formula	symmetry	system	theory	result
Ga3 S7 W2	P$\bar{6}$, #174	(0001) surface, against: water	band alignment (HSE06, as a correction to r2SCAN+rVV10)	CBM energy above the H⁺/H₂ level at pH 7 (HSE06) 0.32 eV; HSE06 driving force for water oxidation at pH 7 0.44 eV; minimum HSE06 band-edge margin of the lowest-energy surface for straddling the water redox potentials at neutral pH 0.32 eV
LiBiSe2	Fd-3m	-	r2SCAN	shear modulus 24 GPa; modulus of elasticity in tension 59 GPa
Al5 C20 N4 P1 Si18	Pm, #6	(010) surface	r2SCAN	E$_{surf}$ 2.93 J m-2
Ag2BiBr2F3	P-1	-	HSE06	calculated VBM–CBM gap 2.95 eV